formula; case; functional; remark; integrated IR absorption intensity per cell, summed over both in-plane polarisations [km/mol]
H-terminated Si(001)-(2×1); band of the symmetric B-H stretch of BH2 bonded to two Si (one mode per cell) at the reacting site after the step BH3(g) + H* → BH2* + H2(g) (at a surface Si atom), computational cell 2.4 nm² in area; DFT-PBEsol; "not checked against measurements; the product may have lower forms; rough, from few k-points"; 4.4
α-cristobalite SiO2(101) slab bearing 4.9 single silanols (≡Si-OH) per square nanometer of surface; band of the antisymmetric Hf-Cl stretch of Cl bonded to Hf (one mode per cell) at the reacting site before the step O-HfCl3* + NH3 → O-HfCl2(NH2)* + HCl (earlier: HfCl4 binds at O-H and loses Cl as HCl), computational cell 1.6 nm² in area; DFT-PBEsol; "not checked against measurements; less sure, as it couples to atoms that were held; rough, from few k-points"; 140
NH2/NH-terminated β-Si3N4(0001) (6.0 NH2 nm⁻², 6.0 NH nm⁻²); "band of the antisymmetric deformation of CH3 bonded to N (mixed with the umbrella of CH3 bonded to N; 8 modes per cell) at the reacting site after the step N-H* + SiMe2(NMe2)2 → N-SiMe(NMe2)2* + CH4, computational cell 1.5 nm² in area"; DFT-PBEsol; "not checked against measurements; the product may have lower forms; rough, from few k-points"; 78